{"formula": "hexagonal Ta6FeSb2", "sg": "P-62m", "xc": "MACE-MPA-0 (machine-learned potential)", "volume [Å³/atom]": 18}